Calculated properties

crystal & symmetry & case & method & remark & result \\
\hline
Ti2HfN & Cmmm & - & DFT (PBEsol) & without LO-TO splitting & top zone-centre optical mode 664 cm^-1 \\
A15 PtCr3 & Pm-3n & - & r2SCAN+SOC & - & computed energy gap 0.0 eV \\
GaAl4AsSb4 & R3m & +3% biaxial strain in the (0001) plane & PET-MAD-S 1.6 (machine-learned potential) & without LO-TO splitting & top zone-centre optical mode 353 cm^-1 \\
Sn2PbSrO6 & R3 & +1.6% [0001] uniaxial strain & DFT (r2SCAN) & - & volume per atom 15 Å3/atom \\